First-principles data

Within r2SCAN, Zr₂TiC₂ (space group Immm) is found to have a distance from Ti to its farthest first-shell neighbor of 2.215 Å.
Ti₂In₂O₇ (space group C2/m) (+1% biaxial strain in the (001) plane) was studied in HSE06, where its distance from Ti to its farthest first-shell neighbor equals 1.873 Å and its strain perpendicular to the (001) plane equals -1.066 %.
WV₂Ti (space group Immm) (-3% biaxial strain in the (100) plane) was studied in r2SCAN, where its distance from Ti to its farthest first-shell neighbor equals 3.194 Å and its strain perpendicular to the (100) plane equals 3.105 %.
NiTi₄Hf₂Sb (space group Pm) (-0.8% biaxial strain in the (100) plane) was studied in r2SCAN, where its distance from Ti to its farthest first-shell neighbor equals 3.223 Å and its strain perpendicular to the (100) plane equals 0.530 %.
Within r2SCAN, TiRuAl (space group Amm2) is found to have a distance from Ti to its farthest first-shell neighbor of 3.134 Å.
Within r2SCAN, ordered Ti₁.₅Hf₁.₅V (space group Immm) (at 8 GPa) is found to have a distance from Ti to its farthest first-shell neighbor of 3.472 Å and a ΔV/V of -5.946 %.
WTi2IrO8 (space group Cmm2) (+1.5% uniaxial strain along [001]) was studied in r2SCAN, where its distance from Ti to its farthest first-shell neighbor equals 2.058 Å and its mean transverse normal strain equals -0.517 %.
TiSOCl₆ (space group P1̄) was studied in r2SCAN+D3(BJ), where its distance from Ti to its farthest first-shell neighbor equals 2.463 Å.
Within r2SCAN, Ti10ON (space group P-1) (+1% uniaxial strain along [001]) is found to have a distance from Ti to its farthest first-shell neighbor of 2.093 Å and a mean transverse normal strain of -0.300 %.
Ti2V2CN3 (space group Cmmm) (+3.6% uniaxial strain along [001]) was studied in r2SCAN, where its distance from Ti to its farthest first-shell neighbor equals 2.126 Å and its mean transverse normal strain equals -0.764 %.
Within r2SCAN, ordered Ti₀.₅Zr₀.₅O₂ (space group C2/m) (-1.5% uniaxial strain along [001]) is found to have a distance from Ti to its farthest first-shell neighbor of 2.148 Å and a mean transverse normal strain of 0.488 %.
Within PBEsol, CdPdMnTi (space group Pmmm) (remark: doubtful) is found to have a distance from Ti to its farthest first-shell neighbor of 2.923 Å.